Computed values

crystal, symmetry, functional, calculated density [g/cc], E_compound − E_competing phases [meV/atom], energy of cohesion [eV per atom]
HfRb2O3, P6_3/mcm, DFT-PBE, 5.98, 177, 5.17